Computed values

amorphous Ga-Sn oxide (Ga:Sn = 1:1) by DD-RSH-CAM (Thomas-Fermi range) (remark: a learned potential made the glass; this method's gaps are too wide, to judge by measurements; larger cells give narrower gaps) -> calculated gap with tail states 4.38 eV